crystal; symmetry; case; method; lowest optical phonon at the zone centre (negative if imaginary) [cm⁻¹]
CdHgSeTe; P3m1; -; GGA-PBE; 24.23
AlSe; C2/m; -; r2SCAN+D3(BJ); 116.2
Li2H6SeSO10; P1; -; MACE-MPA-0 (machine-learned potential); 61.58
2H-tin(IV) sulfide; P3̄m1; +3.6% shear strain between [1-100] and [0001]; PBE+D3(BJ); 199.2
CdZnSeTe; R3m; -3.6% biaxial strain in the (10-10) plane, other dimensions held; PET-OMat-S (machine-learned potential); 30.18
WSSe; -; sheet; DFT-LDA; 205.2
SiCO₄; P2; +1.5% biaxial strain in the (001) plane; GGA-PBEsol; 92.36
In4P2BiSb; Cm; -; PET-MAD-S 1.6 (machine-learned potential); 30.90
w-indium(III) nitride; -; -1% biaxial strain in the (10-10) plane; GGA-PBE; 82.94
Y₄As₂Se₃; P6̄m2; -; GGA-PBE; -28.25
α-SnO; P4/nmm; +2.4% biaxial strain in the (001) plane, other dimensions held; rev-vdW-DF2; 104.5
Ta₃Si₄C₅Ge₂; Cm; -; MACE-MPA-0 (machine-learned potential); 50.26